AlBiIn2Se6 (C2/c) | r2SCAN+rVV10 | bulk modulus 16 GPa
Be3O4Sr (P-62c) | r²SCAN | shear modulus 84.9 GPa | Young's modulus 214 GPa | Poisson ratio 0.26 | density 3.65 g/cm³ | hydrostatic bulk modulus 147 GPa | universal anisotropy index 0.80
I5RbTl4 (Immm) | r2SCAN+rVV10 | electron density of states mass 1.1 m_e | effective density of conduction states at 300 K 3e+19 per cm³ | distance to the next conduction band 0.12 eV | hole mass 0.71 m_e | hole density of states mass 1.5 m_e | effective density of valence states at 300 K 4.4e+19 per cm³
CuIn5Se8 (P-42m) | r2SCAN + SOC | valence spin splitting 0.00 meV | valence spin splitting coefficient α 0.08 eV Å | conduction spin splitting 0.00 meV | conduction spin splitting coefficient α 0.12 eV Å
Ag2Ba4N (I4/mmm) | r²SCAN | volume 36.6 Å³ per atom
AuGeLu (P63mc) | r²SCAN | colour CIELAB (L*) 79 | colour CIELAB (a*) -1 | colour CIELAB (b*) -5 | colour CIELAB (C*) 5
Fe2Sn(PO4)3 (R-3c) | r2SCAN+U | shear modulus 55.3 GPa | Young's modulus 146 GPa | Poisson ratio 0.32 | density 3.75 g/cm³ | hydrostatic bulk modulus 134 GPa | universal anisotropy index 0.11
Y5Pt2Ge5 (C2/m) | r²SCAN | volume 22.0 Å³ per atom
ScTiZn6 (P-6m2) | r²SCAN | permittivity at 633 nm (ε1) -1.2 | permittivity at 633 nm (ε2) 17
C4Fe4GdSr (P4/mmm) | r²SCAN | reflectance (450 nm) 44 % | reflectance (550 nm) 48 % | reflectance (633 nm) 46 % | reflectance (650 nm) 47 %
Pb2CuNpO8 (C2/m) | r²SCAN | distance to the next valence band of its spin 0.04 eV
Bi3Pd7 (C2/m) | r²SCAN | volume 18.1 Å³ per atom
Hf2TiAuN (P4/mmm) | r²SCAN | unscreened plasma energy of free electrons 3.04 eV | lowest plasmon 13.88 eV | sunlight absorbed by an opaque piece 48 % | daylight through a 10 nm film 23 % | mean interband ε2 from 800 to 2500 nm 22
Cr2MnNa3Te6 (C2/m) | r2SCAN+rVV10 | net magnetic moment 0.83 μB per atom
KTlSn2F6 (C2/c) | r²SCAN | energy above hull 42 meV/atom | cohesive energy 3.91 eV/atom | density 4.88 g/cm³ | formation energy with spin-orbit coupling -2.410 eV/atom
CoCrMnSi (F-43m) | r²SCAN | absorption of a small sphere in water (400 to 700 nm) 8.3 μm²/μm³ | absorption of a small sphere in water (700 to 1350 nm) 3.2 μm²/μm³
Au2Cl3IRb6 (C2/m) | r2SCAN+rVV10 | formation energy -1.46 eV per atom
Ba4Mg5Y (P4/mmm) | r²SCAN | magnetisation 0.005 T | spin polarisation at Fermi level -5 %
AsMnNaO4 (Pnma) | r2SCAN+U | formation energy -1.91 eV per atom
ClSiYb (P-3m1) | r2SCAN+rVV10 | states at Fermi level with spin-orbit coupling 0.82 per eV per atom
Zr2TaAl2 (P4/mbm) | r²SCAN | volume 19.4 Å³ per atom
Mo2Ta3V (P4/mmm) | r²SCAN | mean Bader charge (Ta) 0.33 e | mean Bader charge (V) 0.27 e | mean Bader charge (Mo) -0.63 e
AgCa2IrO6 (P1) | r²SCAN | bulk over shear modulus 2.90 | longitudinal sound speed 4.84 km/s | transverse sound speed 2.35 km/s | mean sound speed 2.64 km/s | Debye temperature 335 K | minimum lattice thermal conductivity 0.96 W/(m K)
AlMn2Zr (Fm-3m) | r²SCAN | bulk modulus 86 GPa
Ba2AlS4 (P21/m) | r2SCAN+rVV10 | wavelength (dip in reflectance) 460 nm | reflectance (dip in reflectance) 11 %
AuHS (Aem2) | r2SCAN+rVV10 | nearest neighbours (H–S) 1.36 Å | nearest neighbours (Au–S) 2.31 Å
Br2CeSe2 (C2/m) | HSE06 | calculated least direct gap 1.48 eV | calculated band gap with spin-orbit coupling 1.35 eV
Ca3MgGa (Cmcm) | r²SCAN | nearest neighbours (Ca–Ga) 3.26 Å | nearest neighbours (Ca–Mg) 3.26 Å
V2W7 (P-3m1) | r²SCAN | width of hyperbolic range 0.00 eV | mean interband ε2 from 800 to 2500 nm 34
Bi2Hf (I4/mcm) | r2SCAN+rVV10 | permittivity at 633 nm (ε1) 14 | permittivity at 633 nm (ε2) 29
Au2CeGe2 (C2/m) | r²SCAN | electrons per atom (filled shells, Ce 5d) 2.1 | band centre from the Fermi level (filled shells, Ce 5d) -2.79 eV | electrons per atom (filled shells, Ce 4f) 1.2 | band centre from the Fermi level (filled shells, Ce 4f) -0.50 eV | electrons per atom (filled shells, Au 5d) 9.6 | band centre from the Fermi level (filled shells, Au 5d) -5.23 eV
La2O9Si3 (P63/m) | r²SCAN | r2SCAN gap without the coupling 4.90 eV